Simulation summary

We ran DFT-PBEsol on InGa3Se4Te2 (Cm) and found that its orientationally averaged effective hole mass (harmonic average) is 0.663 m₀. We ran GAM on La₃Co₂Sn₇ intermetallic (Cmmm) and found that its electronic density of states near the Fermi level (within about 0.4 eV) is 0.665 states/eV per atom.